First-principles data

When PdPtB (P2/m) is calculated with DFT-r2SCAN, the shortest distance from B to its first shell of neighbours is 2.108 Å and the longest distance from B to its first shell of neighbours is 2.192 Å.